Computed values

r2SCAN run on M'-YTaO4 in P2/c, Cl substituting for O (4-fold site), 1 in 16 finished: total magnetic moment per cell = 1 Bohr magnetons, maximum site-projected spin moment = 0.211 Bohr magnetons
PBEsol run on CdMg3F8 in C2/m, O substituting for F (site 3 of 3), 12.5% O finished: total magnetic moment per cell = 1 Bohr magnetons, maximum site-projected spin moment = 0.718 Bohr magnetons
revPBE+D3(BJ) run on GaInZn3O6 in R3m, Cd dopant on an In site (Cd_In), sublattice concentration 1/4 (remark: doubtful) finished: total magnetic moment per cell = 0.000 Bohr magnetons, maximum site-projected spin moment = 0.000 Bohr magnetons
LDA run on ScGaAlInO6 in R3, Zn substituting for Al, 1 in 4 finished: total magnetic moment per cell = 1 Bohr magnetons, maximum site-projected spin moment = 0.118 Bohr magnetons
PBEsol run on Al5InPAs5 in Cm, neutral As vacancy (V_As) (site 5 of 5), 36 atoms/cell (remark: doubtful: the moment doesn't fit the electron count, so bands are partly filled on this k-mesh) finished: total magnetic moment per cell = 0.822 Bohr magnetons, maximum site-projected spin moment = 0.056 Bohr magnetons
PBE run on In2ZnGeO6 in R-3, Bi dopant on a Ge site (Bi_Ge), sublattice concentration 1/4 (remark: doubtful) finished: total magnetic moment per cell = 0.481 Bohr magnetons, maximum site-projected spin moment = 0.086 Bohr magnetons
PBEsol run on CaC2-type barium dioxide, K dopant on a Ba site (K_Ba), sublattice concentration 1/8 finished: total magnetic moment per cell = 0.967 Bohr magnetons, maximum site-projected spin moment = 0.067 Bohr magnetons
r2SCAN run on triclinic dimagnesium diborate, Ga dopant on a Mg site (Ga_Mg) (site 2 of 2), dopant: Ga, 12.5% finished: total magnetic moment per cell = 1 Bohr magnetons, maximum site-projected spin moment = 0.470 Bohr magnetons
r2SCAN run on AlIn2P2Sb in P3m1, neutral In vacancy (V_In) (site 1 of 4), 36 atoms/cell (remark: doubtful: the moment doesn't fit the electron count, so bands are partly filled on this k-mesh) finished: total magnetic moment per cell = 0.624 Bohr magnetons, maximum site-projected spin moment = 0.106 Bohr magnetons
PBE+D3(BJ) run on SnHfS4 in P3m1, Sb dopant on a Sn site (Sb_Sn), dopant: Sb, 11.1% (remark: doubtful: the moment doesn't fit the electron count, so bands are partly filled on this k-mesh) finished: total magnetic moment per cell = 0.556 Bohr magnetons, maximum site-projected spin moment = 0.067 Bohr magnetons
r2SCAN run on ordered Sn0.5Si0.5O2 in Cmmm, neutral Si vacancy (V_Si), 24 atoms/cell finished: total magnetic moment per cell = 4 Bohr magnetons, maximum site-projected spin moment = 0.533 Bohr magnetons
mBJ run on AlFe2BiO6 in R3, Pb dopant on a Bi site (Pb_Bi), sublattice concentration 1/4 finished: total magnetic moment per cell = 3 Bohr magnetons, maximum site-projected spin moment = 4.037 Bohr magnetons